Q: What does harmonic transition-state theory on optB88-vdW//rev-vdW-DF2 give for chlorine transfer from adsorbed SiClN(CH3)2 to the Si-terminated (10-11) surface of hexagonal MoSi2 to form adsorbed SiN(CH3)2 (remark: the same calculation in rev-vdW-DF2 missed its lab check on barriers)?
A: The log₁₀ of the forward rate constant kf (s⁻¹) at 200 °C is 7.8, the log₁₀ of the forward rate constant kf (s⁻¹) at 300 °C is 8.8, the log₁₀ of the forward rate constant kf (s⁻¹) at 400 °C is 9.5 and the base-10 logarithm of the per-site reverse rate constant in s⁻¹ at 300 °C and unit coverages is 5.3.